Formula & Space group & System & Theory & Remark & Isotropic ⁹¹Zr HFCC [MHz] \\
\hline
monoclinic ZrO$_2$ & P2$_1$/c & $\mathrm{F_{O}}$–$\mathrm{F_{i}}$ pair, charge -1, spin 1/2, on the O site with 3 Zr at a mean 2.09 Å, about C1 symmetry, nucleus: Zr with 6 O at 2.13 to 2.30 Å and 2 F at 2.31 to 2.52 Å, with the most spin & PBEsol on HSE06 geometries & hardly checked against measurements for such a metal; much of the isotropic part may be the PAW potential's error; the isotropic part is numerically unsure by about 3 MHz; the orbital term is left out, and may be large; the isotropic part lacks core polarization & 57.5 \\